Calculated properties

compound	case	theory	remark	result
clean TiN (100) facet	reaction Mo(CO)6 → Mo(CO)5* + CO* at a full inhibitor layer of hexafluoroacetylacetone (enol) (bound by Hhfac → C5HO2F6* + ½ H2; 2.8 per nm²), less one molecule per cell,, supercell area of 1.78 nm²	rev-vdW-DF2//r2SCAN+rVV10	not checked against measurements; its electronic state is in doubt	TS energy relative to separated reactants 1.42 eV; barrier height measured from the adsorbed state 1.53 eV; ΔETS = ETS(with inhibitor) − ETS(without inhibitor), best site on each surface 1.99 eV; ΔE, separated reactants → adsorbed products 0.59 eV
amorphous HfO2 surface with an OH density of 6.7 nm⁻²	reaction O-[C3H9Si]* + InMe3 → O-InMe2* + [C3H9Si]Me (InMe3 = trimethylindium) at a full inhibitor layer of (dimethylamino)trimethylsilane (bound by SiMe3(NMe2) + H* → SiC3H9* + C2H7N; 2.5 per nm²), less one molecule per cell,, supercell area of 1.19 nm²	rev-vdW-DF2//r2SCAN+rVV10	not checked against measurements; one patch of a glass that a learned potential made	TS energy relative to separated reactants 1.36 eV; barrier height measured from the adsorbed state 2.28 eV; ΔE, separated reactants → adsorbed products -0.18 eV; net reaction energy with reactants and products at infinite separation 0.23 eV